Simulation summary

Task: estimate the HSE06 + transition-state theory with a kT/h prefactor result for O vacancy in the vicinity of the a-InGa3Zn2O8/a-HfO2 interface (1.4 Å into the amorphous InGa3Zn2O8 from interface 1, total charge +2, reaction: H in the O vacancy + H on a nearby anion → the vacancy + H2) (remark: one path at one site in one model; not checked against measurements).
Answer: log10 of the zero-point-corrected forward rate per second (at 125 °C) 4.9, log10 of the zero-point-corrected forward rate per second (at 400 °C) 8.4, log10 of the zero-point-corrected reverse rate per second (at 125 °C) 5.1 and log10 of the zero-point-corrected reverse rate per second (at 400 °C) 8.5

Task: estimate the ωB97M-V//ωB97X-D3(BJ) result for the gas-phase ion-pair formation e⁻ + AgI → Ag⁺ + I⁻ + e⁻ (remark: not checked against measurements).
Answer: thermochemical threshold energy at 0 K 6.80 eV

Q: What does CCSD(T)//PBE0-D3(BJ) give for the gas-phase reaction P(NEtMe)3 → P(NEtMe)2 + NEtMe (remark: not checked against measurements)?
A: The bond dissociation enthalpy at 298 K is 290.7 kJ/mol.

Task: estimate the PBE0-D3(BJ)//ωB97X-D3(BJ) result for the gas-phase ion-pair formation e⁻ + CoO(OH) → CoO⁺ + OH⁻ + e⁻ (remark: not checked against measurements).
Answer: thermochemical threshold energy at 0 K 10.93 eV

Q: What does RPBE//rev-vdW-DF2 give for SiH3Cl* on Ni–Si-terminated NiSi(111) with 1.9 preadsorbed Cp groups per nm² (A = 1.54 nm²) (remark: the same calculation in rev-vdW-DF2 missed its lab check on clean surfaces; an adsorbed state may be short-lived; the clean surface's cell may differ in width)?
A: The change in adsorption energy from the clean surface (positive if weaker) is -0.09 eV.

Q: What does r2SCAN+rVV10 give for the reaction Ge-S + H2O → Ge-OH + H-S of one molecule with one Ge-S bond in a-GeS2 (local environment of one typical 2.23 Å bond before the molecule approaches: 4 S around the attacked Ge, 2 Ge around the departing S, with a 109° bond angle at the latter) (remark: a learned potential made the glass)?
A: The Bader charge of the attacked Ge is 1.39 e and the Bader charge of the leaving S is -0.69 e.

Q: What does r2SCAN+rVV10 give for the removal of one surface atom as SiF3(g) on initially bare Si0.5Ge0.5(100), with buckled dimers (p(2×2)), after adsorbing 13.1 F per nm² (cell area 1.23 nm²) (remark: not checked against measurements; a rebuilt layer, which a real surface needn't reach; an upper bound; one random arrangement of the alloy)?
A: The removal energy (at the easiest site found, with any ligands taken from the surface) is 2.87 eV.

Q: What does PBE0-D3(BJ)//ωB97X-D3(BJ) give for the H-loss channel forming IrH⁻ in DEA to gaseous IrH2 (remark: not checked against measurements)?
A: The thermochemical threshold energy at 0 K is 1.80 eV.

Task: estimate the RPBE//rev-vdW-DF2 result for the elementary step SiCl(ads) + H(ads) → HCl(ads) + Si(ads) on Rh(211) (remark: the path may rise further; only an estimate, as no saddle converged; a reactant or product has no intact minimum).
Answer: activation barrier from the separately adsorbed reactants 3.07 eV

Q: What does ωB97M-V/SMD//B3LYP-D4 with no outer waters give for [SnCl3(H2O)3]+ in aqueous media (distorted coordination octahedron, total spin 0)?
A: The intrinsic atomic orbital charge on Sn is 1.58 e, the mean intrinsic atomic orbital charge per Cl ligand is -0.42 e, the mean intrinsic atomic orbital charge per water ligand is 0.23 e and the intrinsic atomic orbital charge on the most positive H is 0.459 e.

Task: estimate the RPBE//rev-vdW-DF2 result for SiH2N(CH3)2 adsorbed on Si-terminated NbSi2(10-12) (remark: the same calculation in rev-vdW-DF2 missed its lab check).
Answer: formation energy (against CH4(g), NH3(g), SiH4(g) and H2(g)) 1.41 eV

Q: What does harmonic transition-state theory on rev-vdW-DF2 give for the reaction Ni(tmeda)* → Ni(CH3N(CH2)CH2CH2N(CH3)CH3)* + H* on Al/Ni-terminated NiAl(110) (tmeda: tetramethylethylenediamine) (remark: this method missed its lab check on barriers; the barrier may be too low, as DFT didn't follow the whole path)?
A: The log10 of the forward rate constant in s⁻¹ (200 °C) is 4.7, the log10 of the forward rate constant in s⁻¹ (300 °C) is 6.2, the log10 of the forward rate constant in s⁻¹ (400 °C) is 7.2 and the log10 of the backward rate constant in s⁻¹ (300 °C, per site at unit coverages) is 9.4.

Q: What does HSE06 + Boltzmann transport with a constant mean free path give for Y5Si3 in P63/mcm (DFT-r2SCAN optimised crystal structure) (remark: the same calculation in r2SCAN missed its lab check)?
A: The apparent carrier density from the size of the mean Hall coefficient at 295 K is 0.387 ×10²² cm⁻³ and the Hall mobility at 295 K per nm of mean free path is 3.83 cm²/(V s).

Task: estimate the DD-r2SCAN result for a molybdenum substitutional (Mo_Si) in diamond cubic elemental silicon (total magnetization (μB): 2 for q = 0, 1 for q = -1) (remark: such values missed their lab check).
Answer: emission width at 0 K (hole capture at charge -1) 0.11 eV

Q: What does r2SCAN+rVV10 give for O-deficient, Mg-doped monoclinic Hf0.5Zr0.5O2 (P21/c), 3.12% of cation sites holding Mg and 1.56% of O sites empty for charge neutrality (unstressed, disorder represented by a single Zr16Hf15MgO63 quasirandom cell)?
A: The mean static permittivity (at fixed strain) is 18.2, the lowest principal static permittivity (at fixed strain) is 15.1, the middle principal static permittivity (at fixed strain) is 19.0 and the highest principal static permittivity (at fixed strain) is 20.5.

Task: estimate the HSE06 on r2SCAN geometries result for an O atom (neighbours Zn at 1.91 Å (which has 4 O), Zn at 2.00 Å (4 O), In at 2.21 Å (6 O), In at 2.48 Å (7 O); 2.75 Å from the defect) with the most spin in its sphere at interstitial H (charge 0; as H on metal; nearest metals Zn at 1.7 Å, Zn at 1.8 Å, Zn at 2.9 Å, In at 3.1 Å and Zn at 3.2 Å) in In-Zn-O in the amorphous phase (In:Zn at. ratio 1:2) (remark: a learned potential made the glass; this form is never the stable one in HSE06).
Answer: net s spin on the atom (in its PAW sphere) 0.005 electrons and net p spin on the atom (in its PAW sphere) 0.177 electrons

Task: estimate the r2SCAN+rVV10//rev-vdW-DF2 result for the reaction Co(tmeda)Cl2(g) + 8/3 SiH4(g) → CoSi2(s) + tmeda(g) + 2/3 SiHCl3(g) + 5 H2(g) (tmeda: tetramethylethylenediamine) (remark: this method missed its lab check, putting depositions too far uphill).
Answer: electronic reaction energy -1.84 eV, reaction free energy with each gas at 1 bar (200 °C) -3.53 eV, reaction free energy with each gas at 1 bar (300 °C) -3.83 eV and reaction free energy with each gas at 1 bar (400 °C) -4.15 eV

Q: What does r²SCAN give for an O atom (bonded to 1 In, 1 Ga and 1 Zn; to 2 In, 1 Ga and 1 Zn without the defect; 1.84 Å from the defect) at interstitial H (charge -1; as a hydroxyl; nearest metals Zn at 2.3 Å, Ga at 2.3 Å, In at 2.5 Å, Ga at 2.8 Å and In at 2.8 Å) in a-InGaZnO4 obtained at a quenching rate of 3 K ps⁻¹ (remark: not checked against measurements; a learned potential made the glass; it may ionize in a larger cell; metals trap two of the electrons, and in HSE06 such forms are almost never as stable as charge +1; without the cell's charged background, about 0.2 eV higher per unit of positive charge; with the core hole its sign may differ)?
A: The initial-state O 1s binding-energy shift (relative to its element's mean in the defect-free film) is -0.19 eV and the initial-state O 1s binding-energy shift (relative to the same atom without the defect) is -0.26 eV.

Q: What does r²SCAN give for a substitutional phosphorus impurity at the oxygen site (P_O) in monoclinic hafnium(IV) oxide in P21/c (4-coordinate O site, mean O–Hf bond length 2.20 Å, spin-only moments 0 μB (charge +3) and 1 μB (charge +2), charge +2 in a higher-lying local minimum) (remark: it has rearranged away from the named sites; one charge is never the lowest (negative U); the host also self-traps holes; such values missed their lab check)?
A: The emission width at 0 K (hole capture at charge +2) is 0.50 eV.

Task: estimate the ωB97X-D3(BJ) result for gaseous Cr(CO)3⁺ (sextet, cation of: tricarbonylchromium).
Answer: zero-point energy 0.580 eV, lowest harmonic wavenumber 37 cm-1 and highest harmonic wavenumber 2310 cm-1

Q: What does r2SCAN-D4//ωB97X-D3(BJ) give for the gas-phase dissociative electron attachment e⁻ + In(MeCp)Me → InMe⁻ + MeCp (remark: not checked against measurements)?
A: The thermochemical threshold energy at 0 K is 0.88 eV.

Q: What does r2SCAN+rVV10 give for the reaction Si-CH3 + HF → Si-F + CH4 of one molecule with one Si-CH3 bond in Si27C18O45H54 model of organosilicate glass (SiCOH) with a methyl-to-silicon ratio of 2:3 (at one 1.84 Å bond picked for a low product, with the attacked Si bonded to 3 O and 1 C, and the leaving C to 3 H and 1 Si at angles of 107°, 112° and 113° to the bond, at the transition state) (remark: the glass is a bond-switching model)?
A: The imaginary wavenumber with the rest of the glass held still is 567 cm-1, the distance from the attacked Si to the leaving C is 2.08 Å, the distance from the attacked Si to the molecule's F is 2.01 Å, the distance from the molecule's F to the transferred H is 1.29 Å and the distance from the leaving C to the transferred H is 1.26 Å.

Task: estimate the scalar-relativistic MP2 result for a pair of neutral Mg atoms in vacuum (lowest-energy state found, zero impact parameter, as a function of c.m. collision energy) (remark: not checked against measurements).
Answer: distance of closest approach (at 1 eV) 2.453 Å, distance of closest approach (at 3 eV) 2.053 Å, distance of closest approach (at 10 eV) 1.500 Å, distance of closest approach (at 30 eV) 1.084 Å, distance of closest approach (at 100 eV) 0.796 Å and distance of closest approach (at 300 eV) 0.573 Å

Q: What does a collision-limit estimate on r2SCAN-D4//PBE0-D3(BJ) give for the gas-phase reaction GaMe3(SMe2) → GaMe3 + Me2S (remark: not checked against measurements)?
A: The log10 of an upper bound on the high-pressure rate constant in s⁻¹ (200 °C) is 11.3, the log10 of an upper bound on the high-pressure rate constant in s⁻¹ (300 °C) is 12.3 and the log10 of an upper bound on the high-pressure rate constant in s⁻¹ (400 °C) is 13.0.

Task: estimate the ωB97M-V//r2SCAN+rVV10 result for H2 adsorbed on β-Si3N4(0001) with 6.0 OH and 6.0 NH per nm², carrying the product of O-H* + Ru(tmm)(CO)3 → O-Ru(CO)3(tmm·H)* (supercell area of 1.50 nm²) (remark: not checked against measurements; the slab has a lower form).
Answer: molecular adsorption energy (negative if bound) -0.09 eV

Task: estimate the ωB97M-V/SMD//B3LYP-D4 with no outer waters result for the aqueous conversion of [Ta(O2)(OH)4(H2O)]⁻ (distorted pentagonal bipyramidal, singlet, ligand bound by 2 O) to [Ta(O2)(OH)4]⁻ (trigonal prismatic, singlet, ligand bound by 2 O) (balanced by liquid water; ligand, in any protonation state: peroxide) (remark: not checked against measurements).
Answer: standard Gibbs energy change at 25 °C -2.6 kJ/mol

Q: What does RPBE on rescaled r2SCAN geometries give for copper dialuminide in I4/mcm?
A: The bulk density of states at the Fermi level is 0.335 states/(eV atom).

Task: estimate the transition-state theory on r2SCAN+rVV10 (no better than guessing on published processes) result for the initial uptake of Mo(CO)6 after the inhibitor benzenethiol (100 Pa; a layer with a one-molecule gap in each cell wherever it stays) on Mo(110) (clean) vs. a-SiO2 (4.1 OH nm⁻²) (partial pressure of the precursor: 10 Pa) (remark: this method missed its lab check on sticking probabilities; first steps on ideal surfaces, not a film's selectivity; one patch of a glass that a learned potential made; the slab has a lower form; this approach missed its lab check on selectivity; uptake on Mo(110) may be too high).
Answer: log10 of the uptake rate on Mo(110) over that on SiO2 (150 °C) 9.9, log10 of the uptake rate on Mo(110) over that on SiO2 (250 °C) 8.8 and log10 of the uptake rate on Mo(110) over that on SiO2 (350 °C) 8.1

Q: What does r2SCAN with semicore states give for a Ga atom (bonded to 4 O at 1.82 to 1.87 Å) (the highest in coupling of 3 such) in amorphous Ga2O3 (defect-free, quenched sample 2) (remark: such values missed their lab check; a learned potential made the glass)?
A: The quadrupole coupling C_Q of ⁷¹Ga is 20.2 MHz.

Task: estimate the rev-vdW-DF2 result for CH2CO on the (10-11) surface of ruthenium (remark: this method missed its lab check).
Answer: adsorption energy (negative if bound) -2.58 eV and formation energy (against CH4(g), H2O(g) and H2(g)) 1.29 eV

Task: estimate the ωB97X-D3(BJ) result for gaseous Ge(OH)(OtBu) (name: (tert-butoxo)(hydroxo)germanium).
Answer: shortest Ge-O distance (center to ligand) 1.779 Å, longest Ge-O distance (center to ligand) 1.793 Å and O-Ge-O angle 94 degrees

Task: estimate the RPBE ΔSCF on r2SCAN+rVV10 geometries result for a C atom (in C12H13Ru; bonded to H and 2 C, and to 2 Ru of the surface) of reacted (benzene)(1,3-cyclohexadiene)ruthenium (split into C12H13Ru (on Al and Ru) and H (on Ru)) on clean RuAl(110) slab (θ = 1.00 nm⁻²) (remark: its lab check passed, but had no case like this; other products may be lower).
Answer: core-level C 1s binding energy (from the Fermi level, calibrated to one measured line) 284.73 eV